Calculated properties

Q: What does HSE06 give for the (10-1) surface of Ba2Cu2ThS5 (C2/m) (ending in half a plane of Cu over S and S, from the bulk band edges)?
A: The ionization potential is 5.45 eV.

Q: What does r2SCAN give for bismuth vanadate (#60)?
A: The energy above hull is 8 meV/atom, the cohesive energy is 5.16 eV/atom, the density is 6.74 g/cm³ and the formation energy with spin-orbit coupling is -2.018 eV/atom.
Experiment gives BiVO4 (Pbcn) a density of 6.57 g/cm³ (pucherite, calculated from X-ray cell).

Q: What does HSE06 give for a ZnDyPO(0001) slab (#166) (Zn termination above P, from the bulk band edges) (remark: 4f levels left out)?
A: The ionization potential is 4.49 eV.

Task: estimate the r2SCAN result for a random solid solution of Ga$_{0.5}$Al$_{0.5}$N (#186).
Answer: volume 10.9 Å³/atom